When the reaction H$_{2}$O + SiF$_{3}$(OAs(OH)$_{2}$) → As(OH)$_{3}$ + SiF$_{3}$(OH) in aqueous solution (undissociated molecules at 1 mol/L in pure water, no explicit solvent) is calculated with PBE0-D3(BJ)/SMD//B3LYP-D4 (remark: checked against only a few measurements), the free-energy change ΔG from reactants to products at 25 °C is -5.0 kJ mol⁻¹. We ran ωB97M-V/C-PCM//B3LYP-D4 on the formation of SiF(OH)(SiH$_{3}$)$_{2}$ and H$_{2}$ from HF and SiH(OH)(SiH$_{3}$)$_{2}$ in aqueous solution (undissociated molecules at 1 mol/L in pure water, no explicit solvent) (remark: checked against only a few measurements) and found that its free-energy change ΔG from reactants to products at 25 °C is -111.8 kJ mol⁻¹.